Simulation summary

ScZnAlO4(11-20) surface (space group R3m, rhombohedral), 8.0-Å-thick slab / DFT-PBE / electron affinity 2.52 eV
TiPBr (space group P3m1, trigonal) / r2SCAN+D3(BJ) / lattice constant a 3.534 Å / lattice constant c 6.058 Å / density 4.023 g/cm³ / mean distance to the nearest neighbour 2.490 Å / mean spacing of the layers 6.058 Å
Cu (space group Fm-3m) / DFT-PBE / density of states within about 0.2 eV of the Fermi level 0.293 states/eV per atom / mean Fermi velocity 11.08 10⁵ m/s
Ga2AlAsSb2(11-20) surface (space group P3m1, trigonal), 4.2-Å-thick slab / DFT (r2SCAN) / electron affinity 3.66 eV
CsRbY2Cd2N4 (space group P222) / r2SCANh / computed band gap 1.14 eV
In2TeSe (space group R3m) / PBE+D3 / volume 33.5 Å³ per atom
Y2PCl3 (space group P4/mmm) / DFT (r2SCAN) / density of states within about 0.4 eV of the Fermi level 0.169 states/eV per atom
ZrNi5 (space group F-43m), neutral Ni vacancy (6-fold site), 24-atom cell / DFT-PBE (remark: doubtful) / density of states within about 0.4 eV of the Fermi level 1.174 states/eV per atom / spin polarisation near the Fermi level -28.19 %